Mg<sub>2</sub>CrFeAl<sub>2</sub>O<sub>8</sub> in Imm2, orthorhombic | rigid-ion Morse (force field) (remark: not the ground state) | volume per atom 9.7 Å³ per atom